DFT-r2SCAN gives BeZn3S4 [P-43m] (temperature: 600 K) a frequency below which heat is carried (50%) of 57 cm-1 and a frequency below which heat is carried (90%) of 114 cm-1. DFT-r2SCAN predicts that RuSi4P4 [P1] (remark: signs depend on the cell's orientation) has an ions' part of the Pockels coefficient (r22) of 0.17 pm/V, an ions' part of the Pockels coefficient (r11) of 0.11 pm/V, an ions' part of the Pockels coefficient (r32) of 0.28 pm/V, an ions' part of the Pockels coefficient (r12) of 0.25 pm/V, an ions' part of the Pockels coefficient (r33) of 0.08 pm/V and an ions' part of the Pockels coefficient (r23) of 0.02 pm/V. r2SCAN+U and HSE06 gives Ta2CrO5N [Pmn2_1] (remark: signs depend on the cell's orientation) a piezoelectric strain coefficient (d15) of -13.1 pC/N, a piezoelectric strain coefficient (d24) of -5.1 pC/N, a piezoelectric strain coefficient (d31) of -0.9 pC/N, a piezoelectric strain coefficient (d32) of 0.2 pC/N and a piezoelectric strain coefficient (d33) of -1.6 pC/N. r2SCAN + spin-orbit coupling gives negative charge carriers (e⁻) in chalcopyrite SnZnAs2 [I-42d] (remark: The undoped crystal's own electrons and holes change the coefficient by 10 μV/K or more up to 10¹⁸ per cm³ at 900 K, and the second set's often at heavier doping and lower temperature too. Those values hang on the gap, and on giving electrons and holes the same relaxation time. r2SCAN usually makes a gap too narrow. HSE06 gives these bands a gap of 0.71 eV) a highest power factor over relaxation time (300 K) of 0.98 ×10¹⁰ W/(m K² s), a highest power factor over relaxation time (600 K) of 10 ×10¹⁰ W/(m K² s) and a highest power factor over relaxation time (900 K) of 30 ×10¹⁰ W/(m K² s). DFT-HSE06 predicts that the calcium 2p3/2 core state in orthorhombic ZrCaO3 [Pnma] has a binding energy from the valence band top of 342.56 eV. DFT-r2SCAN gives AlYO3 [Imma] a nearest neighbours (Al–O) of 1.88 Å and a nearest neighbours (Y–O) of 2.23 Å. HSE06 + spin-orbit coupling predicts that hole carriers in jeremejevite (Al6B5O15F3) (remark: The holes are so heavy that they may hop rather than move in bands, which the calculation assumes) has a Seebeck coefficient at 600 K (doping 1e+18 per cm³) of 819 μV/K, a Seebeck coefficient at 600 K (doping 1e+19 per cm³) of 620 μV/K, a Seebeck coefficient at 600 K (doping 1e+20 per cm³) of 422 μV/K and a Seebeck coefficient at 600 K (doping 1e+21 per cm³) of 227 μV/K. r2SCAN+rVV10 gives SnAg2BaSe3S [P1] a mean on site force constant (Ag) of 56 N/m, a mean on site force constant (Ba) of 53 N/m, a mean on site force constant (Sn) of 208 N/m, a mean on site force constant (Se) of 103 N/m and a mean on site force constant (S) of 104 N/m. r2SCAN and r2SCAN+rVV10 gives HfCu2Ba2Se5 [C2/m] a static dielectric constant of 27.3. r2SCAN+rVV10 predicts that WMo3Te2Se6 [P3m1] has a highest phonon frequency of 350 cm-1, a mean phonon frequency of 188 cm-1, a Debye temperature of the mean phonon frequency of 360 K, a widest phonon gap of 0 cm-1, a zero point energy of 34.9 meV/atom and an isochoric specific heat at 298 K of 0.231 J/(g K). HSE06 + spin-orbit coupling predicts that negative charge carriers (e⁻) in PtCs2F6 [P-3m1] (remark: The electrons are so heavy that they may hop rather than move in bands, which the calculation assumes) has a highest power factor over relaxation time (300 K) of 9.8 ×10¹⁰ W/(m K² s), a highest power factor over relaxation time (600 K) of 9.7 ×10¹⁰ W/(m K² s) and a highest power factor over relaxation time (900 K) of 8.0 ×10¹⁰ W/(m K² s). DFT-r2SCAN predicts that Cu3SbS4 [Pmn2_1] has a mean phonon frequency (Cu) of 117 cm-1, a mean phonon frequency (Sb) of 140 cm-1 and a mean phonon frequency (S) of 249 cm-1. DFT-r2SCAN predicts that BiLuO2 [R-3m] (temperature: 600 K) (remark: metallic, and in good metals electrons carry most of the heat; the lattice part leaves out scattering by electrons, so may be too high) has a lattice thermal conductivity of 3.3 W/(m K), an isotopically pure lattice thermal conductivity of 3.3 W/(m K), a lattice thermal conductivity in 100 nm grains of 2.9 W/(m K), a lattice thermal diffusivity of 1.5 mm²/s, an isochoric heat capacity of 2.28 MJ/(m³ K) and a heat capacity weighted anharmonic linewidth percent of frequency of 5.6. DFT-HSE06 gives the Ba 3d5/2 core level of BaNi4O8 [R-3m] a binding energy from the valence band top of 774.38 eV. DFT-r2SCAN gives AlGaO2 [R-3m] (temperature: 300 K) (remark: These force constants put the top of the spectrum at 736 cm⁻¹, where frozen waves give 822, so the fit is doubtful) a median speed (heat carriers along the best direction) of 3.9 km/s and a median lifetime (heat carriers along the best direction) of 6.7 ps. r2SCAN + spin-orbit coupling predicts that electrons in KNaO [P4/nmm] has a Seebeck coefficient at 900 K (doping 1e+18 per cm³) of -514 μV/K, a Seebeck coefficient at 900 K (doping 1e+19 per cm³) of -318 μV/K and a Seebeck coefficient at 900 K (doping 1e+20 per cm³) of -141 μV/K.